Crystal  Symmetry  Case  Theory  Result
AuCuIn4  P4/mmm, no. 123  -  BEEF-vdW  volume 24.4 Å³ per atom
Mg6SnS8  Fm-3m, no. 225  -  HSE06  electron effective mass 0.35 m₀
PdPtNi2GeSi  P4mm, no. 99  -  MACE-MPA-0 (machine-learned potential)  bulk modulus B0 167 GPa
BiVO4  C2/m  on the lattice of InVO4  r²SCAN  lowest optical phonon frequency at Γ (imaginary shown as negative) -92.35 cm^-1